Bi2HgO4 [C2/m, #12] | DFT-PBEsol | calculated band gap 2.05 eV
C16H8Br8GaS4Se8 [C2/c, #15], +0.5% uniaxial strain along [001] | HSE06+D3(BJ) | calculated band gap 0.00 eV
Ir3PdSc2Si4 [P-4m2, #115], on the lattice of La2Ir3PdSi4 | hybrid DFT (HSE06) | calculated band gap 0.00 eV
HfSSe5Ti2 [P3m1, #156] | r²SCAN+D3(BJ) | calculated band gap 0.00 eV